We ran PET-OMat-S (machine-learned potential) on tetragonal Al4Co6CuNi in I4/mmm, tetragonal (remark: doubtful: the cell and its end members may not have kept one structure) and found that its energy of mixing from CuCo3Al2 and NiCo3Al2 in the P4/mmm structure is 3.382 meV/atom.